First-principles data

r2SCAN meta-GGA gives 4H-SiC (P63mc) doped with cadmium to 1.3×10²¹ cm⁻³ (2.78% of the silicon sites) (neutral dopant superlattice, h site with 4 C nearest neighbors, lattice fixed at the undoped r2SCAN value, 3m site) (remark: not checked against measurements; another form is close in energy, and other methods may prefer it) a mean nearest-neighbor distance of Cd of 2.153 Å, a shortest nearest-neighbor distance of Cd of 2.151 Å, a longest nearest-neighbor distance of Cd of 2.159 Å, a displacement of Cd from the lattice site of 0.01 Å, a magnetic moment per dopant of 1.89 μB and a mean nearest-neighbor distance of the replaced atom in the undoped host of 1.888 Å.